Computed values

We ran r2SCAN+rVV10 on C4H14GaN (Pnma) and found that its me* (DOS) is 1.5 mₑ, its conduction band effective density of states Nc at 300 K is 4.8e+19 cm⁻³, its splitting between the lowest and second-lowest conduction bands is 0.00 eV, its effective mass of holes is 13 mₑ, its m*_DOS,h is 14 mₑ and its effective valence band density of states (300 K) is 1.2e+21 cm⁻³.
When CaTeO3 (calcium tellurite) (P2_1/c) is calculated with DFT (r2SCAN), the me* (DOS) is 3.0 mₑ, the conduction band effective density of states Nc at 300 K is 1.3e+20 cm⁻³, the splitting between the lowest and second-lowest conduction bands is 0.00 eV, the effective mass of holes is 5.3 mₑ, the m*_DOS,h is 4.3 mₑ and the effective valence band density of states (300 K) is 2.2e+20 cm⁻³.
When rubidium dysprosium copper sulfide (Rb2Dy4Cu4S9) (C2/m) is calculated with DFT (r2SCAN), the me* (DOS) is 1.3 mₑ, the conduction band effective density of states Nc at 300 K is 3.8e+19 cm⁻³, the splitting between the lowest and second-lowest conduction bands is 0.69 eV, the effective mass of holes is 1.3 mₑ, the m*_DOS,h is 1.5 mₑ and the effective valence band density of states (300 K) is 4.4e+19 cm⁻³.
When GeV2O6 (P-1) is calculated with r2SCAN+U, the me* (DOS) is 0.95 mₑ, the conduction band effective density of states Nc at 300 K is 2.3e+19 cm⁻³, the ΔE to next CB (same spin) is 0.43 eV, the opposite-spin CB edge relative to the overall CB minimum is 0.75 eV, the effective mass of holes is 3.0 mₑ and the m*_DOS,h is 4.3 mₑ.
We ran DFT (r2SCAN) on NiRbIO6 (P312) and found that its me* (DOS) is 7.5 mₑ, its conduction band effective density of states Nc at 300 K is 5.1e+20 cm⁻³, its splitting between the lowest and second-lowest conduction bands is 0.31 eV, its effective mass of holes is 7.1 mₑ, its m*_DOS,h is 10 mₑ and its effective valence band density of states (300 K) is 8.1e+20 cm⁻³.
We ran r2SCAN+rVV10 on NaBa4Ge3S10Cl (P63) and found that its me* (DOS) is 0.51 mₑ, its conduction band effective density of states Nc at 300 K is 9.1e+18 cm⁻³, its splitting between the lowest and second-lowest conduction bands is 0.32 eV, its effective mass of holes is 4.9 mₑ, its m*_DOS,h is 4.9 mₑ and its effective valence band density of states (300 K) is 2.7e+20 cm⁻³.
We ran DFT (r2SCAN) on rhombohedral sodium hexafluoroarsenate(V) and found that its me* (DOS) is 0.96 mₑ, its conduction band effective density of states Nc at 300 K is 2.4e+19 cm⁻³, its splitting between the lowest and second-lowest conduction bands is 4.62 eV and its energy separation between the two highest valence bands is 0.00 eV.
We ran DFT (r2SCAN) on Zn3Rb2SiP4 (C222) and found that its me* (DOS) is 0.84 mₑ, its conduction band effective density of states Nc at 300 K is 1.9e+19 cm⁻³, its splitting between the lowest and second-lowest conduction bands is 0.88 eV, its effective mass of holes is 0.77 mₑ, its m*_DOS,h is 2.0 mₑ and its effective valence band density of states (300 K) is 7e+19 cm⁻³.
We ran r2SCAN+rVV10 on cesium rubidium copper selenide (CsRbCu2Se2) (P2_1/m) and found that its me* (DOS) is 0.59 mₑ, its conduction band effective density of states Nc at 300 K is 1.2e+19 cm⁻³, its splitting between the lowest and second-lowest conduction bands is 0.10 eV, its effective mass of holes is 0.67 mₑ, its m*_DOS,h is 2.8 mₑ and its effective valence band density of states (300 K) is 1.2e+20 cm⁻³.
When Bi6IrO12 (R-3) is calculated with DFT (r2SCAN), the me* (DOS) is 3.6 mₑ, the conduction band effective density of states Nc at 300 K is 1.7e+20 cm⁻³, the ΔE to next CB (same spin) is 0.13 eV, the effective mass of holes is 2.5 mₑ, the m*_DOS,h is 5.8 mₑ and the effective valence band density of states (300 K) is 3.5e+20 cm⁻³.
When strontium cobalt manganese oxide (Sr4CoMn2O9) (P1) is calculated with r2SCAN+U, the me* (DOS) is 11 mₑ, the conduction band effective density of states Nc at 300 K is 9.5e+20 cm⁻³, the ΔE to next CB (same spin) is 0.00 eV, the opposite-spin CB edge relative to the overall CB minimum is 0.00 eV, the effective mass of holes is 7.9 mₑ and the m*_DOS,h is 7.2 mₑ.
We ran r2SCAN+rVV10 on magnesium indium sulfide (Mg2In2S5) (R3m) and found that its me* (DOS) is 0.26 mₑ, its conduction band effective density of states Nc at 300 K is 3.3e+18 cm⁻³, its splitting between the lowest and second-lowest conduction bands is 1.02 eV, its effective mass of holes is 2.5 mₑ, its m*_DOS,h is 7.0 mₑ and its effective valence band density of states (300 K) is 4.6e+20 cm⁻³.
When YMn2PaO8 (C2) is calculated with r2SCAN+U, the me* (DOS) is 1.9 mₑ, the conduction band effective density of states Nc at 300 K is 6.4e+19 cm⁻³, the ΔE to next CB (same spin) is 0.24 eV, the opposite-spin CB edge relative to the overall CB minimum is 1.18 eV, the effective mass of holes is 3.2 mₑ and the m*_DOS,h is 2.9 mₑ.
We ran DFT (r2SCAN) on RbBaSiO4H (P2_1) and found that its me* (DOS) is 0.48 mₑ, its conduction band effective density of states Nc at 300 K is 8.3e+18 cm⁻³, its splitting between the lowest and second-lowest conduction bands is 0.97 eV, its effective mass of holes is 4.2 mₑ, its m*_DOS,h is 4.2 mₑ and its effective valence band density of states (300 K) is 2.2e+20 cm⁻³.
We ran r2SCAN+rVV10 on Ag2CsPSe4 (I222) and found that its me* (DOS) is 0.90 mₑ, its conduction band effective density of states Nc at 300 K is 2.2e+19 cm⁻³, its splitting between the lowest and second-lowest conduction bands is 1.29 eV, its effective mass of holes is 0.46 mₑ, its m*_DOS,h is 0.45 mₑ and its effective valence band density of states (300 K) is 7.7e+18 cm⁻³.
We ran DFT (r2SCAN) on Ba9Ge4O (I4/m) and found that its me* (DOS) is 0.42 mₑ, its conduction band effective density of states Nc at 300 K is 6.7e+18 cm⁻³, its splitting between the lowest and second-lowest conduction bands is 0.24 eV, its effective mass of holes is 1.1 mₑ, its m*_DOS,h is 1.9 mₑ and its effective valence band density of states (300 K) is 6.7e+19 cm⁻³.